Computed values

| Compound | Space group | Theory | E_form [eV per atom] |
|---|---|---|---|
| orthorhombic AgInO(AsO4) | Pnma, #62 | r2SCAN+rVV10 | -1.2 |